First-principles data

[optB88-vdW] AsNbPTa (space group Imm2, No. 44), (010)-oriented surface, film thickness 5.1 Å: electronic DOS in a window of about ±0.2 eV centered on the Fermi energy = 0.961 states/eV per atom
[optB88-vdW] AsNb₂P (space group Imm2, No. 44), (100)-oriented surface, film thickness 10.0 Å: electronic DOS in a window of about ±0.2 eV centered on the Fermi energy = 0.584 states/eV per atom
[LDA] Pt₃W (space group I4/mmm, No. 139): electronic DOS in a window of about ±0.2 eV centered on the Fermi energy = 0.721 states/eV per atom, Fermi velocity averaged over the Fermi surface = 4.090 10⁵ m/s
[LDA] Zr4PtZn (space group C2/m): electronic DOS in a window of about ±0.2 eV centered on the Fermi energy = 0.703 states/eV per atom
[LDA] NiAs-type BiPt, (112̄0)-oriented surface, film thickness 6.5 Å: electronic DOS in a window of about ±0.2 eV centered on the Fermi energy = 0.546 states/eV per atom
[PBE] D022 Ga₃Nb, (100)-oriented surface, film thickness 7.7 Å: electronic DOS in a window of about ±0.2 eV centered on the Fermi energy = 0.568 states/eV per atom
[r2SCAN] TaNb3N4 (space group Imm2): electronic DOS in a window of about ±0.2 eV centered on the Fermi energy = 0.066 states/eV per atom
[PBE] TaMnSi4 (space group C2/m), (100) surface, 15.6 Å film: electronic DOS in a window of about ±0.2 eV centered on the Fermi energy = 0.461 states/eV per atom, spin polarisation in the vicinity of the Fermi level = 5.03 %, largest local spin magnetic moment μ_spin = 1.258 μ_B
[PBE] NTa (space group P6₃/mmc, No. 194): electronic DOS in a window of about ±0.2 eV centered on the Fermi energy = 0.166 states/eV per atom, Fermi velocity averaged over the Fermi surface = 4.320 10⁵ m/s
[PBEsol] MoNbS₆W (space group P1, No. 1): electronic DOS in a window of about ±0.2 eV centered on the Fermi energy = 0.352 states/eV per atom
[PBE] Ga₂Zr₃ (space group P4/mbm, No. 127): electronic DOS in a window of about ±0.2 eV centered on the Fermi energy = 1.121 states/eV per atom
[PBEsol] NiSn₂Zn (space group P3̄m1, No. 164), (101̄0)-oriented surface, film thickness 10.8 Å: electronic DOS in a window of about ±0.2 eV centered on the Fermi energy = 0.445 states/eV per atom
[PBE] face-centered cubic Pd, (111)-oriented surface, film thickness 17.9 Å: electronic DOS in a window of about ±0.2 eV centered on the Fermi energy = 2.206 states/eV per atom
[PBEsol] Ge₂NiPd (space group P2₁/m, No. 11), (010)-oriented surface, film thickness 5.2 Å (remark: doubtful): electronic DOS in a window of about ±0.2 eV centered on the Fermi energy = 0.425 states/eV per atom
[r2SCAN+D3(BJ)] C14 Al₂Hf (space group P6₃/mmc, No. 194), (101̄0)-oriented surface, film thickness 4.5 Å: electronic DOS in a window of about ±0.2 eV centered on the Fermi energy = 0.720 states/eV per atom
[PBE] AlBiW (space group I4mm, No. 107), (100)-oriented surface, film thickness 7.0 Å: electronic DOS in a window of about ±0.2 eV centered on the Fermi energy = 0.662 states/eV per atom
[r2SCAN] Al₆Co (space group C2/m, No. 12), (001)-oriented surface, film thickness 12.7 Å: electronic DOS in a window of about ±0.2 eV centered on the Fermi energy = 0.400 states/eV per atom
[PBE] B2 AuMg, (110)-oriented surface, film thickness 6.9 Å: electronic DOS in a window of about ±0.2 eV centered on the Fermi energy = 0.414 states/eV per atom
[r2SCAN] MoGeSi (space group I4mm), (110) surface, 11.5 Å film: electronic DOS in a window of about ±0.2 eV centered on the Fermi energy = 0.440 states/eV per atom
[PBE] fcc Ti, (001)-oriented surface, film thickness 12.3 Å: electronic DOS in a window of about ±0.2 eV centered on the Fermi energy = 2.128 states/eV per atom
[r2SCAN] AlGaTi₂ (space group Pmmm, No. 47), (110)-oriented surface, film thickness 4.6 Å: electronic DOS in a window of about ±0.2 eV centered on the Fermi energy = 1.398 states/eV per atom
[PBE] PRuZr (space group Pnma, No. 62), (001)-oriented surface, film thickness 14.6 Å: electronic DOS in a window of about ±0.2 eV centered on the Fermi energy = 0.747 states/eV per atom
[LDA] D022 Al₃Ti, (100)-oriented surface, film thickness 3.8 Å: electronic DOS in a window of about ±0.2 eV centered on the Fermi energy = 1.090 states/eV per atom
[WC] Cu, (001) film, about 7 Å thick, with Sn for the outermost Cu: electronic DOS in a window of about ±0.2 eV centered on the Fermi energy = 0.287 states/eV per atom